Simulation summary

compound & symmetry & case & method & remark & result \\
\hline
beta-Si3N4 & P63/m & B–Hf complex (B_Si–Hf_Si), charge 0, spin 1/2, about Cs symmetry, nucleus: Hf with 5 N at 1.97 to 2.62 Å, part of the defect, 2.04 Å from the atom with the most spin & DFT-HSE06 & the isotropic part lacks core polarization & isotropic hyperfine coupling constant of ¹⁷⁷Hf -25.6 MHz; axial part (A∥ − A_iso)/2 of the ¹⁷⁷Hf hyperfine tensor 4.76 MHz \\
the Si adatom on Mo/Si-terminated C11b MoSi2(103) & - & ideal cut & PBEsol + transition-state theory with r2SCAN vibrations & the same calculation in r2SCAN missed its lab check on pure metals' adatoms; this ideal face wouldn't be stable in equilibrium & log10[Dd (cm²/s)] across [010] at T = 300 °C -9.7 \\
cyclo[CH2CH2CH2CH2CH2CH]* → cyclo[CH2CH2CH2CH2CHCH]* + H* on Rh(100) & - & - & RPBE//rev-vdW-DF2 & not checked against measurements & ΔEr (each adsorbed species calculated separately) -0.22 eV \\
amorphous gallium zinc oxide with an atomic Ga:Zn ratio of 1:1 & - & O atom (neighbours Zn at 1.98 Å (which has 4 O), Zn at 1.98 Å (4 O), Zn at 2.01 Å (4 O), Zn at 2.03 Å (4 O); 2.69 Å from the defect) at an O vacancy (charge +2; the missing O was bonded to 1 Ga and 2 Zn; nearest metals Zn at 1.9 Å, Ga at 2.4 Å, Zn at 2.4 Å, Ga at 2.7 Å and Zn at 2.8 Å), 1 eV broadening, energies calibrated against the measured ZnO peak & r2SCAN with a full core hole & such values missed their lab check; a learned potential made the glass & photon energy at which the O K-edge absorption cross section first reaches 0.25 Mb 532.11 eV; intensity-weighted mean energy of the O K-edge absorption (528–548 eV) 538.51 eV; X-ray absorption peak energy Ep (O K edge, 1st of 3 peaks) 533.9 eV; energy position of oxygen K-edge XANES peak 2 of 3 538.9 eV; E_peak (O K-edge absorption, peak 3 of 3) 543.6 eV \\
uncovered AlN (10-10) crystal face & - & etch step CCl4(g) → CCl3 (on 2 Al) + Cl (on 1 Al), where the CCl3 is held only through its Cl, with no bond from its C to the surface (CCl4 breaking its C-Cl bond), periodic slab with a lateral area of 0.93 nm² & r2SCAN+rVV10 & charges from the smooth valence density & net atomic charge of the reacting Al in the TS from Bader analysis 2.40 e; net atomic charge of the reacting N in the TS from Bader analysis -2.22 e; net atomic charge of the reacting C in the TS from Bader analysis 0.41 e; net atomic charge of the reacting Cl in the TS from Bader analysis -0.62 e \\
TiN/o-Hf0.5Zr0.5O2/TiN stack in short circuit ((001)-oriented Pca2_1 film, N-terminated (111) electrodes) & - & monodomain ordered-alloy film 8 cation layers thick, rock-salt TiN strained into registry with it, atomically sharp interfaces, cubic fluorite taken as zero polarization, O added to the top interface at 1/2 per outermost cation, P_down state (away from the top electrode) & TASK on r2SCAN+rVV10 geometries & the same calculation in HSE06 missed its lab check; an electrode reconstructed & φBn at the interface where P points from the electrode into the film 3.65 eV; n-type Schottky barrier with polarisation pointing towards the interface 4.95 eV; hole barrier height for polarization directed away from the interface 1.73 eV; hole barrier height for polarization directed toward the interface 0.43 eV \\
reaction MoH2Cp2* → MoHCp2* + H* on Mo(110) precovered with 1.1 (Cp) per nm² & - & simulation cell of 1.75 nm² in the surface plane & harmonic transition-state theory on RPBE//rev-vdW-DF2 & an adsorbate's ring lies on the surface, and has nearly left its metal; it may split as it lands; may be too fast, as any rise to the separated fragments isn't counted & log10 of the forward rate constant in s⁻¹ at 200 °C 12.1 \\
the gas-phase ligand exchange NbH2Cl3 + SiH4 → NbH3Cl2 + SiH3Cl & - & - & ωB97X-D3(BJ) & - & length of the reacting Nb–Cl bond in the first reactant 2.30 Å; Mayer bond order (MBO) of the reactive Nb–Cl bond in the first reactant 1.08; q(Nb) (Hirshfeld, reactant 1) 0.67 e; R_Si–H (reacting bond in reactant 2) 1.48 Å; Si–H Mayer bond order in the second reactant (reacting bond) 0.96; silicon partial charge in reactant 2 (Hirshfeld scheme) 0.29 e \\
a-InGaZnO (In:Ga:Zn = 10:1:1) & - & O atom (bonded to 3 In and 1 Zn at 2.04 to 2.28 Å), pristine structure from quench run 5 & r2SCAN with semicore states & such values missed their lab check; a learned potential made the glass & ¹⁷O QCC (C_Q) 3.44 MHz \\
monoclinic ZrO2 & P21/c & Nb on Zr's site next to Si on Zr's site, charge 0, C1 symmetry, local vibrational mode: the 2nd highest of 2, mainly a stretch of O-Si & HSE06 at r2SCAN's lattice & its lab check passed, but had no case like this & harmonic frequency 880 cm⁻¹ \\
cubic InP & F-43m & P–Si complex (P_In–Si_In), charge +1, atom: In with 4 P at 2.54 to 2.64 Å, 4.1 Å from the defect & r2SCAN ΔSCF & such values missed their lab check, which had only other elements; one k-point can split like atoms by about 0.3 eV & ΔEB(In 3d) relative to the perfect crystal 0.45 eV; initial-state In 3d binding-energy shift with respect to the pristine crystal 0.46 eV; final-state relaxation contribution to the In 3d BE shift from the perfect-lattice value -0.01 eV \\
amorphous In-Ga oxide (In:Ga = 1:1) & - & In atom (neighbours O at 2.06, 2.08, 2.09, 2.13 and 2.18 Å; nearest metal Ga at 3.00 Å; 5.25 Å from the defect) at an O vacancy holding one H (charge 0; as H on metal; the missing O was bonded to 1 In and 2 Ga; nearest metals Ga at 1.8 Å, In at 2.1 Å, Ga at 2.8 Å, In at 3.5 Å and Ga at 3.7 Å) & DFT-r2SCAN & not checked against measurements; a learned potential made the glass; it may ionize in a larger cell; this method's Ga and In couplings were 30 to 70% too small in two measured radicals; the isotropic part lacks core polarization; this form is never the stable one in HSE06 & A_iso(¹¹⁵In) 100 MHz; smallest-magnitude principal value of the ¹¹⁵In hyperfine tensor 99.0 MHz; principal hyperfine parameter Aii of ¹¹⁵In (second largest in magnitude) 99.0 MHz; ¹¹⁵In A-tensor principal value (largest by absolute value) 103 MHz \\